{"compound": "the gas-phase reaction HfI4 + H2S → HfI3(SH) + HI", "method": "CCSD(T)//PBE0-D3(BJ)", "remark": "not checked against measurements", "reaction enthalpy at 298 K [kJ mol⁻¹]": 54.6}
{"compound": "gaseous C7H8NO (SMILES COc1ccc([NH])cc1)", "method": "ωB97M-V//ωB97X-D3(BJ)", "remark": "not checked against measurements", "EA (adiabatic) [eV]": 1.33}